Calculated properties

With r²SCAN, we obtain for (111) cleavage through a layer of substitutional Y on Al sites in aluminium [Fm-3m, No. 225] (Y areal density 3.63 nm⁻², i.e. 1 per 4 in-plane primitive cells, uncharged cell, interlayer spacing 2.30 Å at the cut) a rigid decohesion energy at an opening of 0.25 Å of 0.132 J/m², a rigid decohesion energy at an opening of 0.45 Å of 0.358 J/m², a rigid decohesion energy at an opening of 0.51 Å of 0.431 J/m², a rigid decohesion energy at an opening of 0.65 Å of 0.602 J/m², a rigid decohesion energy at an opening of 0.9 Å of 0.879 J/m² and a rigid decohesion energy at an opening of 1.4 Å of 1.290 J/m².
Calculations on (111) cleavage through a layer of substitutional Mn on Cu sites in copper [Fm-3m, No. 225] (Mn areal density 4.52 nm⁻², i.e. 1 per 4 in-plane primitive cells, uncharged cell, interlayer spacing 2.06 Å at the cut) with r²SCAN yield a rigid decohesion energy at an opening of 2.2 Å of 2.792 J/m² and a decohesion energy for complete rigid separation of 3.056 J/m².
With r²SCAN, we obtain for cleavage on the (100) plane of Al3Sc [Pm-3m] (L12 structure, cut between atomic planes 2.04 Å apart, with Al and Sc outermost on one side and Al on the other) a rigid decohesion energy at an opening of 0.15 Å of 0.077 J/m², a rigid decohesion energy at an opening of 0.3 Å of 0.275 J/m², a rigid decohesion energy at an opening of 0.45 Å of 0.548 J/m², a rigid decohesion energy at an opening of 0.6 Å of 0.861 J/m², a rigid decohesion energy at an opening of 0.67 Å of 1.012 J/m² and a rigid decohesion energy at an opening of 0.8 Å of 1.291 J/m².
Calculations on (0001) cleavage through a layer of substitutional S on Ru sites in ruthenium metal [P6<sub>3</sub>/mmc, No. 194] (S areal density 3.95 nm⁻², i.e. 1 per 4 in-plane primitive cells, uncharged cell, interlayer spacing 2.13 Å at the cut) with r²SCAN yield a rigid decohesion energy at an opening of 2.2 Å of 4.004 J/m² and a decohesion energy for complete rigid separation of 4.409 J/m².
With r²SCAN, we obtain for decohesion between adjacent (211) planes in titanium mononitride [Fm-3m, No. 225] (both surfaces Ti–N terminated, initial interplanar distance 0.86 Å at the cleavage plane) (remark: r2SCAN probably overstates the clean faces' magnetism) a rigid decohesion energy at an opening of 0.15 Å of 0.229 J/m², a rigid decohesion energy at an opening of 0.3 Å of 0.788 J/m², a rigid decohesion energy at an opening of 0.45 Å of 1.525 J/m², a rigid decohesion energy at an opening of 0.6 Å of 2.331 J/m², a rigid decohesion energy at an opening of 0.8 Å of 3.388 J/m² and a rigid decohesion energy at an opening of 1.05 Å of 4.554 J/m².
With r²SCAN, we obtain for decohesion between adjacent (100) planes in gold [Fm-3m, No. 225] (split where the atomic layer spacing is 2.06 Å) a rigid decohesion energy at an opening of 0.15 Å of 0.070 J/m², a rigid decohesion energy at an opening of 0.3 Å of 0.234 J/m², a rigid decohesion energy at an opening of 0.45 Å of 0.441 J/m², a rigid decohesion energy at an opening of 0.53 Å of 0.558 J/m², a rigid decohesion energy at an opening of 0.6 Å of 0.660 J/m² and a rigid decohesion energy at an opening of 0.8 Å of 0.938 J/m².
Calculations on cleavage on the (0001) plane of Be [P63/mmc] (cut between atomic planes 1.78 Å apart) with r²SCAN yield a rigid decohesion energy at an opening of 1.05 Å of 2.870 J/m², a rigid decohesion energy at an opening of 1.4 Å of 3.248 J/m², a rigid decohesion energy at an opening of 1.9 Å of 3.464 J/m², a rigid decohesion energy at an opening of 2.6 Å of 3.585 J/m², a rigid decohesion energy at an opening of 3.6 Å of 3.655 J/m² and a decohesion energy for complete rigid separation of 3.679 J/m².
With r²SCAN, we obtain for (111) cleavage through a layer of substitutional Cu on Pt sites in platinum [Fm-3m, No. 225] (Cu areal density 3.72 nm⁻², i.e. 1 per 4 in-plane primitive cells, uncharged cell, interlayer spacing 2.27 Å at the cut) (remark: a lower, probably false magnetic state was set aside) a decohesion energy for complete rigid separation of 3.678 J/m².
Calculations on (111) cleavage through a layer of substitutional Ga on Si sites in elemental silicon [Fd-3m, No. 227] (Ga areal density 1.95 nm⁻², i.e. 1 per 4 in-plane primitive cells, uncharged cell, interlayer spacing 2.36 Å at the cut) with r²SCAN yield a rigid decohesion energy at an opening of 0.25 Å of 0.239 J/m², a rigid decohesion energy at an opening of 0.45 Å of 0.615 J/m², a rigid decohesion energy at an opening of 0.6 Å of 0.930 J/m², a rigid decohesion energy at an opening of 0.65 Å of 1.036 J/m², a rigid decohesion energy at an opening of 0.9 Å of 1.546 J/m² and a rigid decohesion energy at an opening of 1.4 Å of 2.385 J/m².
With r²SCAN, we obtain for cleavage on the (-111) plane of Ga2O3 [C2/m] (β-gallia-type structure, axes b < c < a, β = 104°, cut between atomic planes 0.30 Å apart, with O outermost on both sides) a rigid decohesion energy at an opening of 0.15 Å of 0.189 J/m², a rigid decohesion energy at an opening of 0.3 Å of 0.607 J/m², a rigid decohesion energy at an opening of 0.45 Å of 1.105 J/m², a rigid decohesion energy at an opening of 0.6 Å of 1.602 J/m², a rigid decohesion energy at an opening of 0.8 Å of 2.200 J/m² and a rigid decohesion energy at an opening of 1.05 Å of 2.802 J/m².
With r²SCAN, we obtain for cleavage through a sheet of interstitial H in the (111) plane of Ir [Fm-3m] (3.91 H per nm² or 1 per 4 primitive cells of the plane, neutral cell, cut between atomic planes 2.22 Å apart) a rigid decohesion energy at an opening of 0.25 Å of 0.513 J/m², a rigid decohesion energy at an opening of 0.41 Å of 1.072 J/m², a rigid decohesion energy at an opening of 0.45 Å of 1.217 J/m², a rigid decohesion energy at an opening of 0.65 Å of 1.909 J/m², a rigid decohesion energy at an opening of 0.9 Å of 2.620 J/m² and a rigid decohesion energy at an opening of 1.4 Å of 3.489 J/m².
Calculations on (0001) cleavage through a layer of substitutional V on Co sites in cobalt metal [P6<sub>3</sub>/mmc, No. 194] (V areal density 4.78 nm⁻², i.e. 1 per 4 in-plane primitive cells, uncharged cell, interlayer spacing 1.98 Å at the cut) with GGA-PBEsol yield a rigid decohesion energy at an opening of 2.2 Å of 4.923 J/m² and a decohesion energy for complete rigid separation of 5.326 J/m².
With r²SCAN, we obtain for decohesion between adjacent (103) planes in moly disilicide [I4/mmm, No. 139] (C11b structure, cleaved between layers 2.00 Å apart, both surfaces terminated by Mo and Si) (remark: r2SCAN probably overstates the clean faces' magnetism) a rigid decohesion energy at an opening of 0.15 Å of 0.193 J/m², a rigid decohesion energy at an opening of 0.3 Å of 0.663 J/m², a rigid decohesion energy at an opening of 0.45 Å of 1.275 J/m², a rigid decohesion energy at an opening of 0.53 Å of 1.625 J/m², a rigid decohesion energy at an opening of 0.6 Å of 1.932 J/m² and a rigid decohesion energy at an opening of 0.8 Å of 2.754 J/m².
With r²SCAN, we obtain for decohesion between adjacent (211) planes in calcium difluoride [Fm-3m, No. 225] (C1 (fluorite) structure, split between adjacent atomic planes spaced 1.11 Å, Ca and F in the top layer of each half) a rigid decohesion energy at an opening of 0.15 Å of 0.064 J/m², a rigid decohesion energy at an opening of 0.3 Å of 0.217 J/m², a rigid decohesion energy at an opening of 0.45 Å of 0.413 J/m², a rigid decohesion energy at an opening of 0.6 Å of 0.629 J/m², a rigid decohesion energy at an opening of 0.8 Å of 0.917 J/m² and a rigid decohesion energy at an opening of 1.05 Å of 1.254 J/m².
With r²SCAN, we obtain for decohesion between adjacent (310) planes in ruthenium monoaluminide [Pm-3m, No. 221] (both surfaces Ru–Al terminated, initial interplanar distance 0.94 Å at the cleavage plane) (remark: r2SCAN probably overstates the clean faces' magnetism) a rigid decohesion energy at an opening of 0.15 Å of 0.142 J/m², a rigid decohesion energy at an opening of 0.3 Å of 0.496 J/m², a rigid decohesion energy at an opening of 0.45 Å of 0.971 J/m², a rigid decohesion energy at an opening of 0.6 Å of 1.496 J/m², a rigid decohesion energy at an opening of 0.8 Å of 2.205 J/m² and a rigid decohesion energy at an opening of 1.05 Å of 3.031 J/m².
With r²SCAN, we obtain for decohesion between adjacent (100) planes in cobalt disilicide [Fm-3m, No. 225] (fluorite phase, cleavage between atomic layers spaced by 1.33 Å, one face ending in cobalt and the other in silicon) (remark: r2SCAN probably overstates the clean faces' magnetism) a rigid decohesion energy at an opening of 0.15 Å of 0.132 J/m², a rigid decohesion energy at an opening of 0.3 Å of 0.455 J/m², a rigid decohesion energy at an opening of 0.45 Å of 0.876 J/m², a rigid decohesion energy at an opening of 0.6 Å of 1.333 J/m², a rigid decohesion energy at an opening of 0.8 Å of 1.939 J/m² and a rigid decohesion energy at an opening of 1.05 Å of 2.643 J/m².
Calculations on decohesion between adjacent (110) planes in aluminium arsenide [F-43m, No. 216] (both surfaces Al–As terminated, initial interplanar distance 2.01 Å at the cleavage plane) with r²SCAN yield a rigid decohesion energy at an opening of 1.05 Å of 1.471 J/m², a rigid decohesion energy at an opening of 1.4 Å of 1.932 J/m², a rigid decohesion energy at an opening of 1.9 Å of 2.356 J/m², a rigid decohesion energy at an opening of 2.6 Å of 2.620 J/m², a rigid decohesion energy at an opening of 3.6 Å of 2.732 J/m² and a decohesion energy for complete rigid separation of 2.765 J/m².